Calculations on Ba2ZnSb2 (Ibam) with HSE06 with spin-orbit coupling where it matters, at 300 K yield a valence-band DOS effective mass md* from HSE06 of 0.65 mₑ.
With HSE06 with spin-orbit coupling where it matters, at 300 K, we obtain for CuPt-ordered GaAlAs2 a valence-band DOS effective mass md* from HSE06 of 0.59 mₑ.
Calculations on CdGaSbSe (R3m) (carriers: holes) with HSE06 with spin-orbit coupling where it matters, at 300 K yield a valence-band DOS effective mass md* from HSE06 of 0.25 mₑ.
With HSE06 with spin-orbit coupling where it matters, at 300 K, we obtain for LaZn3As3 (Pnma) a valence-band DOS effective mass md* from HSE06 of 0.41 mₑ.
With HSE06 with spin-orbit coupling where it matters, at 300 K, we obtain for YAg3Te3 (R-3) a valence-band DOS effective mass md* from HSE06 of 0.29 mₑ.
With HSE06 with spin-orbit coupling where it matters, at 300 K, we obtain for ZnAlAsS (R3m) a valence-band DOS effective mass md* from HSE06 of 0.54 mₑ.
With HSE06 with spin-orbit coupling where it matters, at 300 K, we obtain for Ga4SnSb2Se (I-42m) a valence-band DOS effective mass md* from HSE06 of 0.37 mₑ.
Calculations on Sn2Sb2Te5 (P-3m1) with HSE06 with spin-orbit coupling where it matters, at 300 K yield a valence-band DOS effective mass md* from HSE06 of 1.02 mₑ.
With HSE06 with spin-orbit coupling where it matters, at 300 K, we obtain for LaCuSe2 (P21/c) a valence-band DOS effective mass md* from HSE06 of 0.47 mₑ.
With HSE06 with spin-orbit coupling where it matters, at 300 K, we obtain for PrCd3P3 (P6_3/mmc) (remark: without spin-orbit coupling) a valence-band DOS effective mass md* from HSE06 of 0.72 mₑ.
Calculations on Ag3PbP7 (P2_1/m) with HSE06 with spin-orbit coupling where it matters, at 300 K yield a valence-band DOS effective mass md* from HSE06 of 1.69 mₑ.
With HSE06 with spin-orbit coupling where it matters, at 300 K, we obtain for Sn2P2Se6 (P2_1/c) a valence-band DOS effective mass md* from HSE06 of 1.59 mₑ.
Calculations on AgGaTeSe (I2_12_12_1) with HSE06 with spin-orbit coupling where it matters, at 300 K yield a valence-band DOS effective mass md* from HSE06 of 0.44 mₑ.
With HSE06 with spin-orbit coupling where it matters, at 300 K, we obtain for β-CdP2 (P4_32_12) a valence-band DOS effective mass md* from HSE06 of 1.83 mₑ.
With HSE06 with spin-orbit coupling where it matters, at 300 K, we obtain for CuMgInTe3 (Cm) a valence-band DOS effective mass md* from HSE06 of 0.51 mₑ.
Calculations on Ag2HgSiSe4 (I-42m) with HSE06 with spin-orbit coupling where it matters, at 300 K yield a valence-band DOS effective mass md* from HSE06 of 2.21 mₑ.
Calculations on Dy4Te3S4 (C2/m) with HSE06 with spin-orbit coupling where it matters, at 300 K (remark: without spin-orbit coupling) yield a valence-band DOS effective mass md* from HSE06 of 1.57 mₑ.
Calculations on Mg2Sn2AsP3 (C2) with HSE06 with spin-orbit coupling where it matters, at 300 K yield a valence-band DOS effective mass md* from HSE06 of 0.60 mₑ.
With HSE06 with spin-orbit coupling where it matters, at 300 K, we obtain for TlAgS (Pnma) a valence-band DOS effective mass md* from HSE06 of 1.46 mₑ.
Calculations on Zn2Sn2Sb3P (C2) with HSE06 with spin-orbit coupling where it matters, at 300 K yield a valence-band DOS effective mass md* from HSE06 of 0.22 mₑ.
With HSE06 with spin-orbit coupling where it matters, at 300 K, we obtain for Mg2Al2Se5 (P-3m1) (carriers: holes) a valence-band DOS effective mass md* from HSE06 of 1.18 mₑ.
Calculations on InGa2N3 (Cmc2_1) with HSE06 with spin-orbit coupling where it matters, at 300 K yield a valence-band DOS effective mass md* from HSE06 of 2.06 mₑ.
With HSE06 with spin-orbit coupling where it matters, at 300 K, we obtain for InAlP2 (P-4m2) a valence-band DOS effective mass md* from HSE06 of 0.59 mₑ.
With HSE06 with spin-orbit coupling where it matters, at 300 K, we obtain for chalcopyrite MgSiAs2 (I-42d) a valence-band DOS effective mass md* from HSE06 of 0.36 mₑ.